DFT results

rev-vdW-DF2 predicts that InNbS2 (P-6m2) has a net magnetic moment of 0.00 μB per atom.